Within r2SCAN+rVV10, wurtzite AlN with 4.17% Be and 4.17% Ge on the cation sublattice (fully relaxed, single Al44Be2Ge2N48 SQS) is found to have an average QTAIM atomic charge of Al of 2.50 e, an average QTAIM atomic charge of Be of 1.73 e, an average QTAIM atomic charge of Ge of 2.07 e and an average QTAIM atomic charge of N of -2.45 e.
Within r2SCAN+rVV10, Zr-doped zinc-blende AlN (18.8% of cation sites) with 6.25% compensating cation vacancies (fully relaxed, single Al36Zr9N48 SQS) is found to have an average QTAIM atomic charge of Al of 2.49 e, an average QTAIM atomic charge of Zr of 2.30 e and an average QTAIM atomic charge of N of -2.30 e.